First-principles data

## low-density amorphous structure of InGaZnO$_4$ at 4.75 grams per cubic centimetre, O atom (bonded to 3 In; 3.05 Å from the defect) at interstitial H (charge +1; as a hydroxyl; nearest metals Zn at 2.4 Å, Ga at 2.5 Å, Ga at 2.6 Å, In at 2.8 Å and In at 3.0 Å)
r2SCAN results
remark: not checked against measurements; a learned potential made the glass; includes a lasting rearrangement of the glass; without the cell's charged background, about 0.2 eV higher per unit of positive charge; with the core hole its sign may differ
initial-state O 1s core-level binding energy shift relative to the O average in the defect-free film: 0.29 eV
initial-state contribution to the O 1s binding energy shift, referenced to the same atom with no defect present: 0.48 eV

## amorphous indium gallium zinc oxide with an atomic ratio of In:Ga:Zn = 2:1:3, O atom (neighbours Zn at 2.01 Å (which has 4 O), In at 2.19 Å (6 O), In at 2.21 Å (6 O), In at 2.23 Å (6 O)), quenched, defect-free, sample ID 1
r2SCAN results
remark: not checked against measurements; a learned potential made the glass
initial-state O 1s core-level binding energy shift relative to the O average in the defect-free film: 0.00 eV